Simulation summary

According to PBE, TiBiAlRuO6 (R3) has an energy of mixing from TiBiRu2O6 and TiBiAl2O6 in the R3 structure of -49.22 meV/atom.